Calculated properties

crystal  system  method  remark  relative energy (polar Pca2_1 phase = 0) [meV per formula unit]
vacancy-compensated Ba-doped Hf0.75Zr0.25O2 in the antipolar Pbca structure, 6.25% Ba on cation sites, 3.12% V_O on O sites  stress-free, one quasi-random Hf23Zr7Ba2O62 cell  r²SCAN  not checked against measurements  -27.0
Ge-Ti co-doped m-ZrO2 (P21/c), 6.25 cat% Ge and 6.25 cat% Ti  stress-free, one quasi-random Zr28Ge2Ti2O64 cell  HSE06 on r2SCAN+rVV10 geometries  not checked against measurements; the polar phase is strongly distorted  -43.5
(La, V):HfO2, antipolar orthorhombic Pbca, La/(all cations) = 6.25%, V/(all cations) = 6.25%  stress-free, one quasi-random Hf28La2V2O64 cell  r²SCAN  not checked against measurements  9.9
Sc/P co-doped tetragonal HfO2 (P42/nmc) with 3.12% Sc and 3.12% P on the cation sites  stress-free, one quasi-random Hf30ScPO64 cell  GGA-PBEsol  the same calculation in r2SCAN+rVV10 missed its lab check  -2.4